At the HSE06 ΔSCF on r2SCAN+rVV10 geometries level, a surface Zr atom (bonded to 6 O, and to O of the adsorbate; 1.4 Å below the adsorbate-free surface's top heavy atom) beside adsorbed atomic O on bare, unpassivated (1̄11) surface of the monoclinic polymorph of ZrO₂ (coverage 0.75 × 10¹⁴ cm⁻²) (remark: its lab check passed, but had no case like this; its calibration, in a metal, may not carry over; less sure for a transition metal in a compound) shows a Zr 3d5/2 BE (vs. E_vac of the adsorbate-free surface, one-point calibration to experiment) of 187.03 eV.